DFT results

At the HISS level, trigonal WTiMo2S8 (P3m1) shows a density of states within about 0.4 eV of the Fermi level of 0.075 states/eV per atom.